Calculated properties

Crystal & Space group & Case & Functional & Result & lab value \\
\hline
GaAl$_{2}$PAs$_{2}$ & P3m1 & +1.5% axial strain along [0001] at fixed cross-section & HSE06@PBE & calculated lowest direct bandgap 1.918 eV & - \\
LuAgS2 & I41/amd & +0.8% biaxial strain in the (100) plane & DFT (PBEsol) & directionally averaged hole effective mass (harmonic mean) 0.471 m₀; energy relative to the unstrained structure 0.949 meV/atom; mean in-plane stress σ$_{∥}$ (positive = tensile) 0.884 GPa & - \\
HfVTiN$_{3}$ & P$\bar{3}$m1 & P$\bar{3}$m1-type order, 33% pairs of dissimilar atoms & DFT (PBEsol) & average volume per atom 9.7 Å³/atom & - \\
GaAlAsSb & P3m1 & +1% strain applied along the [1$\bar{1}$00] axis & r2SCAN meta-GGA & average volume per atom 26.0 Å³/atom & - \\
ordered Hf$_{1.5}$Ti$_{1.5}$C$_{2}$ & P3m1 & - & MACE-MPA-0 (machine-learned potential) & ΔH$_{f}$ -0.72 eV atom⁻¹ & - \\
L12 ScAl$_{3}$ & Pm$\bar{3}$m & - & PET-OMat-S (machine-learned potential) & average volume per atom 17.3 Å³/atom & - \\
ferroelectric LiNbO3 & R3c & -1.5% biaxial strain in the (10-10) plane, other dimensions held & HSE06@PBE & calculated E$_{gap}$ 5.49 eV & unstrained LiNbO3 (R3c): optical gap = 3.8 eV (single crystal, approximate, absorption edge at 330 nm) \\
Ni2In-type Co$_{2}$Ge & - & - & SCAN & electronic DOS in a window of about ±0.2 eV centered on the Fermi energy 0.864 states/eV per atom & - \\